Calculated properties

Q: What does DFT-PBEsol give for the (100) face of AgBiOTe (space group P4/nmm) (6.1 Å thick film)?
A: The avg. NN distance r_NN is 2.480 Å, the separation of the film's two opposite outermost atomic planes is 4.619 Å and the shortest interatomic distance is 2.140 Å.

Q: What does DFT-PBE give for the (001) face of B20 cobalt monosilicide (11.1 Å thick film)?
A: The avg. NN distance r_NN is 2.313 Å, the separation of the film's two opposite outermost atomic planes is 9.565 Å and the shortest interatomic distance is 2.289 Å.

Q: What does DFT-PBE give for the (100) face of platinum dialuminide (space group I4/mcm) (15.2 Å thick film)?
A: The avg. NN distance r_NN is 2.594 Å, the separation of the film's two opposite outermost atomic planes is 13.51 Å and the shortest interatomic distance is 2.529 Å.

Task: estimate the PBE+D3(BJ) result for a 2D form of YBiTe3 (space group R3m) (layer number N = 1).
Answer: avg. NN distance r_NN 3.042 Å, thickness t measured between outermost atomic centres 7.376 Å and cell length a 4.343 Å